{"compound": "CsKPbF6", "space_group": "P3m1", "method": "vdW-DF-C09", "remark": "doubtful: the cell and its end members may not have kept one structure", "energy relative to the composition-weighted average of Cs2PbF6 and K2PbF6 in their P-3m1 forms [meV atom⁻¹]": 16.08}